Calculated properties

Formula & Space group & Case & Functional & Remark & Result \\
\hline
A15 Nb3Ir & - & - & WC & - & electronic density of states near the Fermi level (within about 0.4 eV) 0.770 states/eV per atom \\
Hf4ZnInN2 & P-6m2, #187 & neutral In on the Zn site, 32 atoms per supercell & HSE06 & - & electronic density of states near the Fermi level (within about 0.4 eV) 0.265 states/eV per atom \\
Rh3Sn7 & Im-3m, #229 & - & OFR2 & - & electronic density of states near the Fermi level (within about 0.4 eV) 0.392 states/eV per atom \\
Mg5RhAg & P4/mmm & Pb substituting for Ag, 1 in 4 & v2-sregTM & - & electronic density of states near the Fermi level (within about 0.4 eV) 0.404 states/eV per atom \\
ScNi9In2 & C2/m & Ga substituting for In, 1 in 6 & BEEF-vdW & - & electronic density of states near the Fermi level (within about 0.4 eV) 1.103 states/eV per atom; spin polarization near the Fermi level -20.99 %; total spin magnetic moment of the cell 6.129 Bohr magnetons; maximum site-projected spin moment 0.278 Bohr magnetons \\
Sr2ScPt4Zn3 & P-4m2, #115 & neutral Zn on the Sc site, 40 atoms per supercell & vdW-DF3-opt2 & - & electronic density of states near the Fermi level (within about 0.4 eV) 0.395 states/eV per atom \\
PtIn2 & Fm-3m & Co substituting for Pt, 1 in 8 & PBEsol & - & electronic density of states near the Fermi level (within about 0.4 eV) 0.444 states/eV per atom \\
Ti2HfNb2C5 & R3m, #160 & neutral Nb on the Ti site (site 2 of 2), 40 atoms per supercell & HISS & - & electronic density of states near the Fermi level (within about 0.4 eV) 0.196 states/eV per atom \\
Rh2ZnSn4 & R-3m, #166 & Cu substituting for Zn, 1 of 4 replaced & HSEsol & - & electronic density of states near the Fermi level (within about 0.4 eV) 0.319 states/eV per atom \\
Sr2Rh4BiSb3 & C222, #21 & neutral Sr-site vacancy, 30 atoms per supercell & r2SCAN+SOC & - & electronic density of states near the Fermi level (within about 0.4 eV) 0.669 states/eV per atom \\
WMn2 & Fd-3m, #227 & neutral W-site vacancy, 24 atoms per supercell & OFR2 & - & electronic density of states near the Fermi level (within about 0.4 eV) 1.271 states/eV per atom \\
Ba2GeBi5 & I4mm & neutral Ge-on-Bi antisite (5-fold site), 32-atom cell & r²SCAN & doubtful: the cells may differ in a second way, such as a distortion that only some of them made, so their differences needn't come from the stated change & electronic density of states near the Fermi level (within about 0.4 eV) 0.460 states/eV per atom \\